Computed values

[HSE06 hybrid DFT] orthorhombic O₆Pb₂SnTi in Pmm2: ΔE_f = -1.86 eV/atom
[r2SCAN meta-GGA] orthorhombic Ag₄Au₃ in Immm, +0.75% uniaxial strain along [100]: longest Ag bond length in the first coordination shell = 2.926 Å, strain averaged over the two transverse directions = -0.291 %
[DFT (PBEsol)] rhombohedral Mn₂Ni₃ in R-3m, -3.6% biaxial strain in the (10-10) plane, other dimensions held: mean nearest-neighbour (NN) spacing = 2.342 Å, d_min(Mn–first shell) = 2.325 Å, longest Mn bond length in the first coordination shell = 2.419 Å
[BEEF-vdW] orthorhombic Nb₁₁Ta in Immm: electronic density of states near the Fermi level (within about 0.4 eV) = 1.460 states/eV per atom
[r2SCAN meta-GGA] rhombohedral B₂InO₆Tl in R-3, -3% biaxial strain in the (11-20) plane, other dimensions held: m_e* = 0.49 m_e
[r2SCAN+rVV10] monoclinic PtS₄Te₄Zr₃ in P2/m: atomic volume = 26.8 Å³/atom
[WC] Ir2ZnAl in P4/mmm (remark: doubtful: it includes the strain energy of another functional's geometry): total-energy difference E − E(ordered Fm-3m) = 15.64 meV/atom
[HSE06+D3(BJ)] trigonal MoNbSe₄ in P-3m1, +0.75% uniaxial strain along [11-20]: electronic density of states near the Fermi level (within about 0.4 eV) = 0.297 states/eV per atom
[HSE06 hybrid DFT] orthorhombic In₂Te in Cmcm, at 4 GPa: atomic volume = 27.7 Å³/atom
[r2SCAN meta-GGA] hexagonal P₂Sc₃Sn in P6₃/mmc: atomic volume = 20.8 Å³/atom
[BLYP] orthorhombic Mo₃NP in Cmcm: calculated bandgap = 0.00 eV
[HSE06 hybrid DFT] orthorhombic CaCoGe in Pnma, at 6 GPa: calculated bandgap = 0.00 eV
[HSE06 hybrid DFT] tetragonal GeIr₂SiSr in I4mm: atomic volume = 18.2 Å³/atom
[HSE06 hybrid DFT] hexagonal As₂CuEu₂Ni in P-6m2: calculated bandgap = 0.00 eV
[r2SCAN meta-GGA] monoclinic Al₈Ta₂W in C2/m, -3% uniaxial strain along [001]: electronic density of states near the Fermi level (within about 0.4 eV) = 0.346 states/eV per atom, E(ε) − E(0) = 8.264 meV/atom, σ (uniaxial, tension positive) = -5.804 GPa
[SCAN+rVV10] orthorhombic zirconium pentatelluride in Cmcm, +0.75% shear strain between [001] and [010]: E(ε) − E(0) = 0.013 meV/atom, stress in shear = 0.012 GPa